- non-crystalline InGaZnO4 formed by cooling at 3 kelvin per picosecond, In atom (bonded to 5 O at 2.02 to 2.26 Å) (the lower in coupling of 2 such), defect-free, quenched sample 5: LAK on r²SCAN geometries (remark: such values missed their lab check, which had only other elements; a learned potential made the glass; the sign means little, as η is near 1) ¹¹⁵In NMR quadrupolar coupling parameter C_Q -71 MHz
- amorphous oxide with a metal composition of In:Ga:Zn = 5:1:3, In atom (bonded to 6 O; 3.72 Å from the defect) at interstitial H (charge -1; as H on metal; nearest metals In at 1.9 Å, In at 1.9 Å, In at 2.5 Å, In at 2.8 Å and Zn at 3.3 Å): HSE06 on r²SCAN geometries (remark: such values missed their lab check, which had only other elements; a learned potential made the glass; usually not the lowest form at this charge) ¹¹⁵In NMR quadrupolar coupling parameter C_Q -102 MHz
- amorphous indium zinc oxide with an atomic In:Zn ratio of 1:3, In atom (bonded to 5 O at 2.12 to 2.20 Å), defect-free, quenched sample 3: r²SCAN with semicore states (remark: such values missed their lab check, which had only other elements; a learned potential made the glass) ¹¹⁵In NMR quadrupolar coupling parameter C_Q -120 MHz
- amorphous In-Ga-Zn oxide (In:Ga:Zn = 1:4:1), In atom (bonded to 5 O at 2.02 to 2.24 Å), defect-free, quenched sample 1: HSE06 on r²SCAN geometries (remark: such values missed their lab check, which had only other elements; a learned potential made the glass) ¹¹⁵In NMR quadrupolar coupling parameter C_Q 154 MHz
- amorphous oxide with a metal composition of In:Ga:Zn = 4:1:1, In atom (bonded to 6 O at 2.04 to 2.33 Å), defect-free, quenched sample 2: LAK on r²SCAN geometries (remark: such values missed their lab check, which had only other elements; a learned potential made the glass; the sign means little, as η is near 1) ¹¹⁵In NMR quadrupolar coupling parameter C_Q -143 MHz
- amorphous In-Ga-Zn oxide (In:Ga:Zn = 3:1:2), In atom (bonded to 5 O and 1 H; to 5 O without the defect; 1.83 Å from the defect) at an O vacancy holding one H (charge -1; as H on metal; the missing O was bonded to 3 In and 1 Zn; nearest metals Zn at 1.7 Å, In at 2.1 Å, In at 2.4 Å, In at 2.5 Å and In at 3.5 Å): HSE06 on r²SCAN geometries (remark: such values missed their lab check, which had only other elements; a learned potential made the glass; it may ionize in a larger cell; metals trap two of the electrons, and in HSE06 such forms are almost never as stable as charge +1) ¹¹⁵In NMR quadrupolar coupling parameter C_Q -202 MHz
- amorphous indium gallium oxide with an atomic In:Ga ratio of 3:1, In atom (bonded to 5 O; 2.32 Å from the defect) at an O vacancy (charge +2; the missing O was bonded to 4 In; nearest metals In at 2.0 Å, In at 2.2 Å, In at 2.3 Å, In at 3.0 Å and Ga at 3.2 Å): LAK on r²SCAN geometries (remark: such values missed their lab check, which had only other elements; a learned potential made the glass) ¹¹⁵In NMR quadrupolar coupling parameter C_Q 162 MHz
- amorphous oxide with a metal composition of In:Ga:Zn = 3:1:1, In atom (bonded to 5 O; 2.19 Å from the defect) at an O vacancy (charge +2; the missing O was bonded to 2 In and 1 Ga; nearest metals Ga at 1.9 Å, In at 2.2 Å, In at 2.2 Å, In at 3.4 Å and In at 3.8 Å): HSE06 on r²SCAN geometries (remark: such values missed their lab check, which had only other elements; a learned potential made the glass; includes a lasting rearrangement of the glass) ¹¹⁵In NMR quadrupolar coupling parameter C_Q -101 MHz
- amorphous oxide with a metal composition of In:Ga:Zn = 1:1:4, In atom (bonded to 5 O; 3.73 Å from the defect) at an O vacancy holding one H (charge -1; as H on metal; the missing O was bonded to 1 In, 1 Ga and 1 Zn; nearest metals Ga at 2.0 Å, In at 2.1 Å, Zn at 2.4 Å, In at 3.2 Å and Zn at 3.5 Å): LAK on r²SCAN geometries (remark: such values missed their lab check, which had only other elements; a learned potential made the glass; it may ionize in a larger cell; metals trap two of the electrons, and in HSE06 such forms are almost never as stable as charge +1; the sign means little, as η is near 1) ¹¹⁵In NMR quadrupolar coupling parameter C_Q 193 MHz
- amorphous In-Ga-Zn oxide (In:Ga:Zn = 2:1:1), In atom (bonded to 5 O; 2.90 Å from the defect) at interstitial H (charge +1; as a hydroxyl; nearest metals Ga at 2.5 Å, In at 2.6 Å, In at 2.6 Å, Zn at 2.8 Å and In at 2.9 Å): LAK on r²SCAN geometries (remark: such values missed their lab check, which had only other elements; a learned potential made the glass) ¹¹⁵In NMR quadrupolar coupling parameter C_Q 155 MHz
- amorphous oxide with a metal composition of In:Ga:Zn = 3:2:1, In atom (bonded to 6 O and 1 H; to 6 O without the defect; 2.40 Å from the defect) at an O vacancy holding two H (charge 0; as two H on metals; the missing O was bonded to 2 In and 1 Zn; nearest metals In at 2.0 Å, Zn at 2.3 Å, In at 2.4 Å, Ga at 2.8 Å and Ga at 3.4 Å): LAK on r²SCAN geometries (remark: such values missed their lab check, which had only other elements; a learned potential made the glass) ¹¹⁵In NMR quadrupolar coupling parameter C_Q 137 MHz
- amorphous oxide with a metal composition of In:Ga:Zn = 4:2:3, In atom (bonded to 6 O at 2.12 to 2.38 Å), defect-free, quenched sample 2: LAK on r²SCAN geometries (remark: such values missed their lab check, which had only other elements; a learned potential made the glass; the sign means little, as η is near 1) ¹¹⁵In NMR quadrupolar coupling parameter C_Q 179 MHz
- amorphous In-Ga-Zn oxide (In:Ga:Zn = 1:1:2), In atom (with a share of the trapped electrons; neighbours O at 2.19, 2.19, 2.19 and 2.37 Å; nearest metal In at 2.86 Å; 2.92 Å from the defect) at an O vacancy holding one H (charge -1; as H on metal; the missing O was bonded to 1 In and 2 Zn; nearest metals Zn at 1.9 Å, Zn at 2.3 Å, Zn at 2.9 Å, In at 2.9 Å and Zn at 3.3 Å): LAK on r²SCAN geometries (remark: such values missed their lab check, which had only other elements; a learned potential made the glass; it may ionize in a larger cell; metals trap two of the electrons, and in HSE06 such forms are almost never as stable as charge +1; includes a lasting rearrangement of the glass) ¹¹⁵In NMR quadrupolar coupling parameter C_Q 323 MHz, asymmetry η_Q of the quadrupole coupling tensor 0.43
- In2O3 (amorphous), In atom (bonded to 6 O at 2.10 to 2.28 Å), defect-free, quenched sample 3: HSE06 on r²SCAN geometries (remark: such values missed their lab check, which had only other elements; a learned potential made the glass) ¹¹⁵In NMR quadrupolar coupling parameter C_Q -149 MHz
- amorphous In-Ga oxide (In:Ga = 1:1), In atom (bonded to 7 O; to 6 O without the defect; 3.21 Å from the defect) at interstitial H (charge +1; as a hydroxyl; nearest metals Ga at 2.4 Å, In at 2.7 Å, Ga at 3.0 Å, Ga at 3.0 Å and In at 3.1 Å): LAK on r²SCAN geometries (remark: such values missed their lab check, which had only other elements; a learned potential made the glass) ¹¹⁵In NMR quadrupolar coupling parameter C_Q -181 MHz
- amorphous oxide with a metal composition of In:Ga:Zn = 2:2:1, In atom (bonded to 5 O; 3.82 Å from the defect) at interstitial H (charge -1; as H on metal; nearest metals Ga at 1.6 Å, Ga at 2.4 Å, Zn at 2.5 Å, Zn at 3.0 Å and In at 3.5 Å): HSE06 on r²SCAN geometries (remark: such values missed their lab check, which had only other elements; a learned potential made the glass; usually not the lowest form at this charge; includes a lasting rearrangement of the glass) ¹¹⁵In NMR quadrupolar coupling parameter C_Q -212 MHz
- amorphous oxide with a metal composition of In:Ga:Zn = 2:1:2, In atom (bonded to 4 O at 2.02 to 2.12 Å), defect-free, quenched sample 2: r²SCAN (remark: such values missed their lab check, which had only other elements; a learned potential made the glass; the sign means little, as η is near 1) ¹¹⁵In NMR quadrupolar coupling parameter C_Q -206 MHz, asymmetry η_Q of the quadrupole coupling tensor 0.97
- amorphous indium zinc oxide with an atomic In:Zn ratio of 1:1, In atom (bonded to 6 O; 3.18 Å from the defect) at an O vacancy holding two H (charge +2; as one H on metal and a hydroxyl; the missing O was bonded to 2 In and 1 Zn; nearest metals Zn at 1.9 Å, In at 2.0 Å, In at 2.3 Å, In at 3.2 Å and In at 3.4 Å): HSE06 on r²SCAN geometries (remark: such values missed their lab check, which had only other elements; a learned potential made the glass) ¹¹⁵In NMR quadrupolar coupling parameter C_Q -283 MHz
- amorphous oxide with a metal composition of In:Ga:Zn = 5:1:6, In atom (bonded to 6 O; 3.72 Å from the defect) at an O vacancy (charge 0; the missing O was bonded to 1 In, 1 Ga and 1 Zn; nearest metals Ga at 1.5 Å, Zn at 1.7 Å, In at 2.4 Å, Zn at 3.2 Å and In at 3.7 Å): r²SCAN (remark: such values missed their lab check, which had only other elements; a learned potential made the glass; the sign means little, as η is near 1) ¹¹⁵In NMR quadrupolar coupling parameter C_Q 204 MHz, asymmetry η_Q of the quadrupole coupling tensor 0.91